First-principles data

* polar o-ZrO2 co-doped on the cation sublattice with Y (6.25%) and Nb (6.25%), fully relaxed Zr28Y2Nb2O64 supercell, one special quasi-random structure: hybrid DFT (HSE06) mean static dielectric constant at fixed strain 26.0, static relative permittivity εr along the long axis a at constant strain 21.6, static dielectric constant along b at fixed strain 28.2, κ along the polar axis c (static, fixed strain) 28.1
* a (110) superlattice of rutile TiO2 and ZrO2, 3 and 1 cation planes in turn, stress-free, space group Pm, the ideal rutile cell's axes a ≤ b, single domain at 0 K and fixed strain: r²SCAN+rVV10 with PBEsol's Born charges and ε∞ (remark: this method missed its lab check; the rutile cell can't hold a distortion that may lower it; functionals give different space groups; the cell is polar, so this may be a frozen ferroelectric's response; undoped rutile TiO2 comes out much too soft) ⟨εs⟩ 105, zero-frequency relative permittivity along the layer normal 107, a-axis static dielectric constant 69.7, static dielectric constant along b 69.7, total (ionic + electronic) dielectric constant in the c direction 174
* tetragonal (P42/nmc) Hf0.5Zr0.5O2 with Ga on 6.25% of the cation sites and Ta on 6.25% of the cation sites, stress-free, one quasi-random Hf14Zr14Ga2Ta2O64 cell: DFT (PBEsol) (remark: the same calculation in r2SCAN+rVV10 missed its lab check; the tetragonal cell is distorted, and is tetragonal only on average; the cell is held, and may deform if free; functionals disagree widely) mean static dielectric constant at fixed strain 33.8, lowest eigenvalue of the clamped static dielectric tensor 18.6, middle eigenvalue of the static dielectric tensor at fixed strain 36.6, highest principal static k value at fixed strain 46.1
* rutile-based superlattice of TiO2 and GeO2 layered parallel to the (110) plane, 1 and 1 cation planes in turn, stress-free, space group Pmmm, the ideal rutile cell's axes a ≤ b, single domain at 0 K and fixed strain: r²SCAN+rVV10 with PBEsol's Born charges and ε∞ (remark: this method missed its lab check; functionals disagree on whether it's polar; undoped rutile TiO2 comes out much too soft) ⟨εs⟩ 127, zero-frequency relative permittivity along the layer normal 27.4, a-axis static dielectric constant 38.7, static dielectric constant along b 38.7, total (ionic + electronic) dielectric constant in the c direction 304
* m-HfO2 (P21/c) with 25 cat.% Zr filling consecutive cation layers one by one along the polar phase's a axis, variable-cell relaxation to zero stress, Hf24Zr8O64 supercell: DFT (PBEsol) mean static dielectric constant at fixed strain 18.8, lowest eigenvalue of the clamped static dielectric tensor 15.4, middle eigenvalue of the static dielectric tensor at fixed strain 19.5, highest principal static k value at fixed strain 21.6
* tetragonal (P42/nmc) Hf0.5Zr0.5O2 with Sc on 12.5% of the cation sites and Ta on 12.5% of the cation sites, stress-free, one quasi-random Hf12Zr12Sc4Ta4O64 cell: hybrid DFT (HSE06) (remark: the same calculation in r2SCAN+rVV10 missed its lab check; the tetragonal cell is distorted, and is tetragonal only on average) mean static dielectric constant at fixed strain 40.9, lowest eigenvalue of the clamped static dielectric tensor 19.2, middle eigenvalue of the static dielectric tensor at fixed strain 38.1, highest principal static k value at fixed strain 65.5
* rutile TiO2 with 1 Ti replaced by Al and 1 by P in a supercell of 16 formula units, lowest-energy ordering found, stress-free lattice, symmetry P1, ideal rutile axes chosen so that a ≤ b, single domain, mechanically clamped response at 0 K: DFT (PBEsol) (remark: the same calculation in r2SCAN+rVV10 missed its lab check; the rutile cell can't hold a distortion that may lower it; the cell is polar, so this may be a frozen ferroelectric's response; undoped rutile TiO2 comes out much too soft) ⟨εs⟩ 156, a-axis static dielectric constant 121, static dielectric constant along b 124, total (ionic + electronic) dielectric constant in the c direction 221
* monoclinic (P21/c) HfO2 with Sb on 18.8% of the cation sites and compensating vacancies on 4.69% of the O sites, stress-free, one quasi-random Hf26Sb6O61 cell: DFT (r2SCAN) mean static dielectric constant at fixed strain 21.1, lowest eigenvalue of the clamped static dielectric tensor 17.9, middle eigenvalue of the static dielectric tensor at fixed strain 21.1, highest principal static k value at fixed strain 24.3
* t-phase (P42/nmc) ZrO2 with Gd and Sc dopants on 6.25% and 6.25% of the cation sites and compensating vacancies on 3.12% of the O sublattice, fully relaxed Zr28Gd2Sc2O62 supercell, one special quasi-random structure: hybrid DFT (HSE06) (remark: the same calculation in r2SCAN+rVV10 missed its lab check; the tetragonal cell is distorted, and is tetragonal only on average) mean static dielectric constant at fixed strain 30.5, lowest eigenvalue of the clamped static dielectric tensor 27.3, middle eigenvalue of the static dielectric tensor at fixed strain 27.8, highest principal static k value at fixed strain 36.6
* monoclinic (P21/c) Hf0.5Zr0.5O2 with Al on 6.25% of the cation sites, Si on 3.12% of the cation sites and compensating vacancies on 1.56% of the O sites, stress-free, one quasi-random Zr15Hf14Al2SiO63 cell: DFT (r2SCAN) mean static dielectric constant at fixed strain 18.2, lowest eigenvalue of the clamped static dielectric tensor 15.5, middle eigenvalue of the static dielectric tensor at fixed strain 18.6, highest principal static k value at fixed strain 20.5
* ZrO2:N in the monoclinic P21/c phase, N on 3.12% of the anion sublattice, compensating V_O on 1.56% of sites, in-plane lattice fixed to that of the (001)-oriented polar phase under +2% biaxial strain, own lowest-energy orientation, Zr32O61N2 supercell: r²SCAN+rVV10 (remark: not checked against measurements) mean static dielectric constant at fixed strain 19.6, clamped out-of-plane static permittivity, with the long and twofold axes both in the film plane 21.7, mean optical dielectric constant 4.94, lowest eigenvalue of the clamped static dielectric tensor 16.9, middle eigenvalue of the static dielectric tensor at fixed strain 20.3, highest principal static k value at fixed strain 21.7
* charge-compensated Er-doped tetragonal Hf0.5Zr0.5O2 (P42/nmc) with Er on 6.25% of cation sites and vacancies on 1.56% of O sites, fully relaxed Hf15Zr15Er2O63 supercell, one special quasi-random structure: DFT (LDA) (remark: the same calculation in r2SCAN+rVV10 missed its lab check) mean static dielectric constant at fixed strain 38.6, lowest eigenvalue of the clamped static dielectric tensor 22.7, middle eigenvalue of the static dielectric tensor at fixed strain 43.7, highest principal static k value at fixed strain 49.3
* tetragonal HfO2 in P42/nmc with Ce on 12.5% of cation sites, dopants filling adjacent cation planes in sequence, normal to c of the polar phase, variable-cell relaxation to zero stress, Hf28Ce4O64 supercell: DFT (LDA) (remark: the same calculation in r2SCAN+rVV10 missed its lab check; the tetragonal cell is distorted, and is tetragonal only on average) mean static dielectric constant at fixed strain 29.0, lowest eigenvalue of the clamped static dielectric tensor 25.8, middle eigenvalue of the static dielectric tensor at fixed strain 30.1, highest principal static k value at fixed strain 31.0
* charge-compensated Ba-doped tetragonal HfO2 (P42/nmc) with Ba on 3.12% of cation sites and vacancies on 1.56% of O sites, Hf31BaO63 SQS supercell, one configuration, matched to the polar phase's (111) plane at +2% biaxial strain, own lowest-energy orientation: r²SCAN+rVV10 (remark: this method missed its lab check; the tetragonal cell is distorted, and is tetragonal only on average; linear only in small fields) mean static dielectric constant at fixed strain 36.8, zero-frequency out-of-plane permittivity, strain-clamped, with the fourfold axis roughly 55° from the film normal 26.1, lowest eigenvalue of the clamped static dielectric tensor 25.5, middle eigenvalue of the static dielectric tensor at fixed strain 32.3, highest principal static k value at fixed strain 52.5
* Ce-doped m-Hf0.5Zr0.5O2 (P21/c), 12.5 cat% Ce, Hf14Zr14Ce4O64 SQS supercell, one configuration, matched to the polar phase's (001) plane at 0% biaxial strain, own lowest-energy orientation: DFT (LDA) (remark: not checked against measurements) mean static dielectric constant at fixed strain 20.1, ε⊥ at constant strain (long axis ∥ film normal, twofold axis in the film plane) 17.1, mean optical dielectric constant 5.46, lowest eigenvalue of the clamped static dielectric tensor 16.9, middle eigenvalue of the static dielectric tensor at fixed strain 21.0, highest principal static k value at fixed strain 22.3
* polar o-HfO2 with 6.25% of the cations replaced by Fe and 1.56% of the O sites left vacant as compensation, fully relaxed Hf30Fe2O63 supercell, one special quasi-random structure: DFT (r2SCAN) mean static dielectric constant at fixed strain 22.7, static relative permittivity εr along the long axis a at constant strain 19.4, static dielectric constant along b at fixed strain 24.0, κ along the polar axis c (static, fixed strain) 24.6